DFT results

Within r²SCAN, the (001) surface of ZrAgH (space group P4/nmm) is found to have a WF of 3.84 eV. Within r²SCAN, Hf3GaC2 (space group P63/mmc) is found to have a cell volume per atom of 15.0 Å³ per atom. Within r²SCAN, Ca3N4 (space group P-1) is found to have a cell volume per atom of 15.5 Å³ per atom. The (100) surface of SrAl2O4 (space group Pnma) was studied in r²SCAN, where its VBM depth below vacuum equals 3.00 eV.